First-principles data

r²SCAN+D3(BJ) run on C6H10O3 in P32, at 4 GPa finished: lowest optical phonon at the zone centre (negative if imaginary) = 49.33 cm⁻¹
r²SCAN run on MgTaAg6 in P4/mmm finished: lowest optical phonon at the zone centre (negative if imaginary) = 71.51 cm⁻¹
GGA-PBEsol run on B2PAs in R3m, no. 160, (10-10)-plane biaxial strain: +2.4%, cell clamped out of plane finished: lowest optical phonon at the zone centre (negative if imaginary) = 178.7 cm⁻¹, mean electronic relative permittivity = 9.755, long-wavelength refractive index (mean over directions) = 3.123
GGA-PBEsol run on ZrFe2Sn in Fm-3m, no. 225 finished: lowest optical phonon at the zone centre (negative if imaginary) = 205.6 cm⁻¹
PET-OMat-S (machine-learned potential) run on CoAg3Al3 in R3m finished: lowest optical phonon at the zone centre (negative if imaginary) = 38.56 cm⁻¹
MACE-MPA-0 (machine-learned potential) run on CoMo11 in Immm, no. 71 finished: lowest optical phonon at the zone centre (negative if imaginary) = 106.4 cm⁻¹
SevenNet-0 (machine-learned potential) run on Sr8Ir4CoPd3 in R3m, no. 160 finished: lowest optical phonon at the zone centre (negative if imaginary) = 28.12 cm⁻¹
GGA-PBEsol run on Fe2CdSi in P4/mmm finished: lowest optical phonon at the zone centre (negative if imaginary) = 120.9 cm⁻¹